formula & system & method & remark & initial-state contribution to the O 1s core-level shift relative to the substrate peak [eV] \\
\hline
hydroxyl-covered hexagonal La2O3(0001) bearing 10.0 OH groups per square nanometer & O atom (bonded to H and C, and to La of the surface; donating an H bond to O) of intact adsorbed hexafluoroacetylacetone (enol), θ = 0.83 nm⁻² & r2SCAN ΔSCF on r2SCAN+rVV10 geometries & its lab check passed, but had no case like this; one of several forms of this termination; the surface is metastable, as it has a lower form; the substrate's O line converged slowly; a bond of the surface opens & 2.39 \\